Simulation summary

Formula  Space group  Functional  Remark  Result
ordered K0.5Na0.5MgCl3  C2/c, monoclinic  r2SCAN+rVV10  -  electron density of states mass 0.45 m_e; effective density of conduction states at 300 K 7.6e+18 per cm³; distance to the next conduction band 1.55 eV; hole mass 3.4 m_e; hole density of states mass 7.9 m_e; effective density of valence states at 300 K 5.6e+20 per cm³
Nb3Se2S4  P3m1, trigonal  r2SCAN+rVV10  -  volume 21.3 Å³ per atom
FeCo2PdN  P4/mmm, tetragonal  r²SCAN  -  nearest neighbours (Co–N) 1.88 Å; nearest neighbours (Fe–N) 1.94 Å; nearest neighbours (Fe–Pd) 2.66 Å
MgZr2Ga  P4/mmm, tetragonal  r²SCAN  -  electrons per atom (filled shells, Zr 4d) 3.3; band centre from the Fermi level (filled shells, Zr 4d) -1.53 eV; electrons per atom (filled shells, Ga 4s) 1.2; band centre from the Fermi level (filled shells, Ga 4s) -6.68 eV; electrons per atom (filled shells, Ga 4p) 2.7; band centre from the Fermi level (filled shells, Ga 4p) -2.35 eV
K2Mn(SeO4)2·2H2O  P-1, triclinic  r2SCAN+U  -  formation energy -1.38 eV per atom
Cs2GaVF6  R-3m, rhombohedral  HSE  -  calculated band gap 3.67 eV
CsRh5S8  C2/m, monoclinic  r²SCAN  -  energy above hull 0.0 meV/atom; cohesive energy 4.39 eV/atom; density 5.60 g/cm³
Ca2MgAl3  R-3m, rhombohedral  r²SCAN  -  width of hyperbolic range 0.00 eV; mean interband ε2 from 800 to 2500 nm 29
CsZnFe2Cl8  C2/m, monoclinic  r2SCAN+U+rVV10  -  mean Bader charge (Cs) 0.90 e; mean Bader charge (Zn) 1.24 e; mean Bader charge (Fe) 1.49 e; mean Bader charge (Cl) -0.64 e
Li4Pm3TmTe8  R-3m, rhombohedral  r2SCAN+rVV10 shifted to the HSE06 gap  -  refractive index at long wavelengths 2.80; electronic permittivity 7.86; refractive index at 589 nm 3.26; birefringence at long wavelengths 0.131; birefringence at 589 nm 0.272; onset of direct absorption at 1 per μm 2.58 eV
InVI2F  P4/mmm, tetragonal  r2SCAN+U+rVV10  -  mean Bader basin volume (In) 28.9 Å³; mean Bader basin volume (V) 12.4 Å³; mean Bader basin volume (I) 39.8 Å³; mean Bader basin volume (F) 15.3 Å³
Pt2Cu5Ga  Pbam, orthorhombic  r²SCAN  -  electrons per atom (filled shells, Pt 5d) 9.2; band centre from the Fermi level (filled shells, Pt 5d) -3.77 eV; electrons per atom (filled shells, Cu 3d) 9.8; band centre from the Fermi level (filled shells, Cu 3d) -2.93 eV; electrons per atom (filled shells, Ga 4s) 1.3; band centre from the Fermi level (filled shells, Ga 4s) -7.61 eV
Ba3SnGe2O8  P-3m1, trigonal  r²SCAN  -  field gradient Vzz (Sn) -0.81 ×10²¹ V/m²; field gradient's asymmetry (Sn) 0.00; field gradient Vzz (Ge) -5.62 ×10²¹ V/m²; field gradient's asymmetry (Ge) 0.00; quadrupole coupling size (Ge) 26.7 MHz; highest NQR line (Ge) 4.44 MHz
CaNiGa  P4/nmm, tetragonal  r²SCAN  metallic, and in good metals electrons carry most of the heat  bulk over shear modulus 1.85; longitudinal sound speed 4.40 km/s; transverse sound speed 2.46 km/s; mean sound speed 2.74 km/s; Debye temperature 301 K; minimum lattice thermal conductivity 0.71 W/(m K)
TlLaI  R-3m, rhombohedral  r2SCAN+rVV10  -  electron density of states mass 1.7 m_e; effective density of conduction states at 300 K 5.4e+19 per cm³; distance to the next conduction band 0.76 eV; hole mass 0.78 m_e; hole density of states mass 0.81 m_e; effective density of valence states at 300 K 1.8e+19 per cm³
Ca3PdN  Pmma, orthorhombic  r²SCAN  -  volume 21.9 Å³ per atom
LaIr3Sn2  P6/mmm, hexagonal  r²SCAN  -  wavelength (dip in reflectance) 480 nm; reflectance (dip in reflectance) 37 %
Rb3ReF8  P63mc, hexagonal  HSE  -  calculated least direct gap 4.13 eV
KHgMnCl5  C2/c, monoclinic  r2SCAN+U+rVV10  -  Neel temperature 4.7 K; mean field temperature 6.3 K; Curie Weiss temperature -6.3 K; magnon bandwidth 0.65 meV; fastest magnon speed 0.47 km/s; slowest magnon speed 0.25 km/s
K2IrCuH6  P-3m1, trigonal  r²SCAN  -  distance to the next valence band 0.00 eV
RbCu2HfCl8  P-1, triclinic  r2SCAN+rVV10  -  mean electron effective mass 15.00 electron masses
VSiO(PO4)2  P4/ncc  r2SCAN+U shifted to the HSE06 gap  -  refractive index at long wavelengths 1.67; electronic permittivity 2.80; refractive index at 589 nm 1.69; birefringence at long wavelengths 0.120; birefringence at 589 nm 0.131; Abbe number 54
ScMgGe2  P4/mmm, tetragonal  r²SCAN  -  elastic constant (C11) 93.6 GPa; elastic constant (C12) 71.2 GPa; elastic constant (C13) 53.7 GPa; elastic constant (C33) 155 GPa; elastic constant (C44) 20.0 GPa; elastic constant (C66) 44.1 GPa
Sr2Cu3ZnGe4  P-4m2, tetragonal  r²SCAN  -  reflectance (450 nm) 38 %; reflectance (550 nm) 40 %; reflectance (633 nm) 53 %; reflectance (650 nm) 57 %